L21 NbRu2Al, Ca on the Nb site (CaNb), 1 in every 8 substituted | r2SCAN | lattice constant a: 6.174 Å | mean distance from the doped site to its 8 nearest neighbours: 2.759 Å | change in volume per atom: 0.966 %
WRu2Al (Fm-3m, cubic) | AM05 | density of states within about 0.4 eV of the Fermi level: 1.033 states/eV per atom
Pt2Zn3Ge2 (P63/mmc), Al substituting for Zn (9-fold site), 1 in 18 | PBEsol | substitution energy: -0.60 eV
NaMn3O6(010) surface (C2/m, monoclinic), 8.4 Å thick film | r2SCAN | net magnetic moment: 1.00 μB/atom